DFT results

With RPBE on rescaled r2SCAN geometries, we obtain for a free-standing 0.43 nm diameter [111] nanowire of TaC (Fm-3m) (10 atoms per repeat, as Ta5C5) (remark: partly reconstructed from the ideal cut; run without spin, though it may be magnetic) a g(EF), electronic density of states per atom at the Fermi level of 0.320 states/(eV atom).

With PBEsol, we obtain for chlorine atoms randomly occupying silicon lattice sites in nickel monosilicide (Pnma, orthorhombic) (12.0 per 100 lattice sites, or 24% of the Si sites) (remark: a cell changed shape, which a film might not allow) a g(EF), electronic density of states per atom at the Fermi level of 0.40 states/(eV atom).

With PBEsol on rescaled r2SCAN geometries, we obtain for a freestanding 0.41-nm-thick (112)-oriented thin film of diplatinum silicide (I4/mmm, tetragonal) (2 atomic layers) a g(EF), electronic density of states per atom at the Fermi level of 0.482 states/(eV atom).

With PBEsol, we obtain for randomly placed Mg atoms on Al sites in IrAl (Pm-3m) (11.8 per 100 lattice sites, or 24% of the Al sites) a g(EF), electronic density of states per atom at the Fermi level of 0.13 states/(eV atom).

With r2SCAN on PBEsol geometries, we obtain for silver atoms randomly occupying rhodium lattice sites in rhodium (Fm-3m, cubic) (2.9 per 100 lattice sites) a g(EF), electronic density of states per atom at the Fermi level of 1.2 states/(eV atom).

Calculations on randomly placed interstitial N atoms in Al3Zr (I4/mmm) (D023 structure, 5.8 per 100 lattice sites) with LDA on PBEsol geometries (remark: the interstitials may not be on their most stable site) yield a g(EF), electronic density of states per atom at the Fermi level of 0.27 states/(eV atom).

Calculations on a freestanding [100]-oriented nanowire, 2.04 nm in diameter, of iridium (Fm-3m, cubic) (88 atoms per repeat) with RPBE on rescaled r2SCAN geometries yield a g(EF), electronic density of states per atom at the Fermi level of 1.20 states/(eV atom).

Calculations on carbon atoms randomly occupying molybdenum lattice sites in trimolybdenum silicide (Pm-3n, cubic) (6.2 per 100 lattice sites, or 8% of the Mo sites) with LDA on PBEsol geometries (remark: many defects may have changed form on relaxing) yield a g(EF), electronic density of states per atom at the Fermi level of 0.52 states/(eV atom).

With LDA on PBEsol geometries, we obtain for copper atoms randomly occupying molybdenum lattice sites in molybdenum (Im-3m, cubic) (6.0 per 100 lattice sites) a g(EF), electronic density of states per atom at the Fermi level of 0.62 states/(eV atom).

Calculations on a free-standing 0.64 nm thick (110) film of HfN (Fm-3m) (4 atomic layers) with PBEsol + non-self-consistent spin-orbit coupling on rescaled r2SCAN geometries (remark: functionals differ widely on its moments; run without spin, though it may be magnetic) yield a g(EF), electronic density of states per atom at the Fermi level of 0.458 states/(eV atom).

With LDA on PBEsol geometries, we obtain for ruthenium atoms randomly occupying titanium lattice sites in titanium disilicide (Fddd, orthorhombic) (6.2 per 100 lattice sites, or 19% of the Ti sites) a g(EF), electronic density of states per atom at the Fermi level of 0.36 states/(eV atom).

With LDA on PBEsol geometries, we obtain for vacancies created by randomly removing Si atoms in vanadium disilicide (P6_222, hexagonal) (5.8 per 100 lattice sites, or 9% of the Si sites, begun with parallel moments) a g(EF), electronic density of states per atom at the Fermi level of 0.53 states/(eV atom).

Calculations on hafnium atoms randomly occupying aluminum lattice sites in copper dialuminide (I4/mcm, tetragonal) (11.9 per 100 lattice sites, or 18% of the Al sites) with r2SCAN on PBEsol geometries yield a g(EF), electronic density of states per atom at the Fermi level of 0.38 states/(eV atom).

Calculations on amorphous-phase Ti45N30O25 (melt-quenched) with r2SCAN on PBEsol geometries (remark: a learned potential made the glass) yield a total DOS per atom at the Fermi energy of 0.40 states/(eV atom).

Calculations on randomly placed S atoms on Cu sites in Cu (Fm-3m) (2.9 per 100 lattice sites) with LDA on PBEsol geometries yield a g(EF), electronic density of states per atom at the Fermi level of 0.29 states/(eV atom).

Calculations on a free-standing 0.92 nm diameter [110] nanowire of Nb3Al (Pm-3n) (28 atoms per repeat, as Al7Nb21) with RPBE on rescaled r2SCAN geometries (remark: functionals differ widely on its moments) yield a g(EF), electronic density of states per atom at the Fermi level of 0.764 states/(eV atom).